{"compound": "Mg3La2YAg3", "space_group": "Amm2, no. 38", "method": "DFT-HSE06", "remark": "doubtful: it includes the strain energy of another functional's geometry", "mixing energy relative to MgLaAg and MgYAg in the P-62m structure [meV atom⁻¹]": 3.433}